Simulation summary

GGA-PBEsol predicts that the band of the antisymmetric Si-O stretch of OH bonded to Si (one mode per cell) at the reacting site before the step Si-O-H* + HfCl4 → Si-O-HfCl3* + HCl (earlier: SiCl4 binds at O-H and loses Cl as HCl, then H2O replaces the grafted group's Cl with OH, releasing HCl (three times)) on SiO2(101) (α-cristobalite, 4.9 single silanols/nm²) (lateral cell size 1.6 nm²) (remark: not checked against measurements) has an infrared band strength per cell for out-of-plane polarisation of 34 km/mol.

rev-vdW-DF2 gives the band of the antisymmetric N-H stretch of hydrogen-bonded NH2 bonded to Si (one mode per cell) at the reacting site after the step N-H* + RuCp2 → N-Ru(C5H5)* + CpH on (0001) face of beta-Si3N4 carrying 6.0 NH2 sites and 6.0 NH sites per nm² (lateral cell size 1.5 nm²) (remark: not checked against measurements; the product may have lower forms) an infrared band strength per cell for out-of-plane polarisation of 16 km/mol.

r²SCAN+rVV10 predicts that the band of the Ga-O stretch of O bonded to Ga and Si (mixed with the antisymmetric Si-Cl stretch of Cl bonded to Si; Si-Cl stretch of Cl bonded to Si; one mode per cell) at the reacting site after the step O-H* + Si2Cl6 → O-Si(SiCl3)Cl2* + HCl (SiCl3 = trichlorosilyl) on InGaZnO4 (amorphous, surface OH: 6.9 nm⁻²) (lateral cell size 1.2 nm²) (remark: not checked against measurements; one small patch, and a learned potential made the glass; the product may have lower forms) has an infrared band strength per cell for out-of-plane polarisation of 110 km/mol.

r²SCAN+rVV10 predicts that the band of the bend of SiH bonded to three Si (2 modes per cell) at the reacting site after the step O-H* + HfCl4 → O-HfCl3* + HCl on Si(100)-(2×1), with one OH and one H on each dimer, and every OH on the same side of the row (1.2 nm² cell) (remark: not checked against measurements; the product may have lower forms) has an infrared band strength per cell for out-of-plane polarisation of 0.9 km/mol.

r²SCAN+rVV10 gives the band of the rock of CH3 bonded to Pt (6 modes per cell) at the reacting site after the step Pt(MeCp)Me3 → C9H15Pt* + H* (Pt(MeCp)Me3 dissociates at a C-H bond of the ring's methyl) on bare Ru(0001) (1.0 nm² cell) (remark: not checked against measurements; the product may have lower forms) an infrared band strength per cell for out-of-plane polarisation of 8.7 km/mol.